Computed values

Calculations on rhombohedral Hf8TaTlGa2C6Bi2 in R-3m, no. 166 with r2SCAN+rVV10 yield a ρ of 12.14 g cm⁻³, an E_compound − E_competing phases of 6 meV/atom, a cohesion energy of 6.91 eV/atom and a Fermi-level density of states of 0.25 per eV per atom.
With DFT (r2SCAN), we obtain for rhombohedral TiAl12 in R-3, no. 148 a bulk elastic modulus of 98 GPa.